First-principles data

PET-OMat-S (machine-learned potential) predicts that monoclinic palladium nickel germanide Pd3NiGe4 (Pm) (at 5 GPa) has a cell volume per atom of 15 Å3/atom.

PET-OMat-S (machine-learned potential) gives AuO2 (Fd-3m) a cell volume per atom of 17 Å3/atom.

PBE gives LiGeSi (R3m) a cell volume per atom of 19 Å3/atom.

SCAN predicts that trigonal LaLuO3 (lanthanum lutetium oxide) (P3m1) (-0.8% biaxial strain in the (0001) plane) has a cell volume per atom of 14 Å3/atom.

PBE predicts that rhombohedral ordered Mg0.4Zn0.6Se0.2Te0.8 (R3m) has a cell volume per atom of 30 Å3/atom.

vdW-DF predicts that rhombohedral In2PBi (R3m) (-0.8% uniaxial strain along [11-20]) has a cell volume per atom of 35 Å3/atom.

PBE gives orthorhombic Ti3HfCN3 (Amm2) (+2.25% biaxial strain in the (100) plane) a cell volume per atom of 11 Å3/atom.

GFN1-xTB (tight binding) gives Ga4Al4P3As5 (Pm) (+1.6% uniaxial strain along [010]) a cell volume per atom of 22 Å3/atom.